{"formula": "TaNb5Te12", "sg": "C2/m", "xc": "r2SCAN+rVV10", "number of 5d electrons per tantalum atom in filled states": 4.0, "mean energy of the filled tantalum 5d states measured from the Fermi level [eV]": -2.85, "number of 4d electrons per niobium atom in filled states": 4.3, "mean energy of the filled niobium 4d states measured from the Fermi level [eV]": -2.61, "number of 5s electrons per tellurium atom in filled states": 1.8, "mean energy of the filled tellurium 5s states measured from the Fermi level [eV]": -11.50}